Calculated properties

* TaWMoP3 (space group P3m1, No. 156), neutral V_W center, supercell of 24 atoms: PBEsol electronic density of states near the Fermi level (within about 0.4 eV) 0.394 states/eV per atom
* ordered AlP0.75As0.25 (space group R3m, No. 160), (11-20)-oriented surface, 9.8 Å thick layer: HSE06 conduction band minimum below the vacuum level 4.50 eV
* SrBi2O6 (space group P-31m, No. 162): LDA calculated energy band gap 1.15 eV [measured: optical gap 2.0 eV (diffuse reflectance)]
* Fe2Co2PtNi (space group Amm2, No. 38), (010)-oriented surface, 3.6 Å thick layer: r2SCAN magnetization M 1.90 μ_B/atom
* ilmenite-type ZnSnO3, Ga_Zn center, 1/8 substitution: PBEsol ΔE_sub -0.16 eV
* ordered Ta0.75Nb0.25C (space group C2/m, No. 12), (010)-oriented surface, 4.7 Å thick layer: PET-MAD-S 1.6 (machine-learned potential) surface energy γ 3.77 J m⁻²
* BeGeAs2 (space group R3m, No. 160), (11-20)-oriented surface, 5.7 Å thick layer: r2SCAN workfunction 5.52 eV
* In6Se5S (space group Cm, No. 8): MACE-MPA-0+D3(BJ) (machine-learned potential) bulk modulus B0 27 GPa
* SnGe2SeTe2 (space group P3m1, No. 156), (11-20)-oriented surface, 6.4 Å thick layer: PBE (remark: doubtful: the cell's symmetry or starting geometry may have kept it from a lower structure) distance between the top and bottom atomic planes of the slab 4.210 angstrom, minimum interatomic distance 2.564 angstrom
* In2SeS (space group P3m1), sheet, 2 layers: PBE+D3(BJ) electron effective mass 0.20 m₀
* TaTiN2 (space group P-6), Bi substituting for Ta (3-fold site), 16.7% Bi: LAK electronic density of states near the Fermi level (within about 0.4 eV) 0.377 states/eV per atom
* Ta2Mo2CN3 (space group P3m1, No. 156): r2SCAN (remark: doubtful: it includes the strain energy of another functional's geometry) ΔEf -0.63 eV atom⁻¹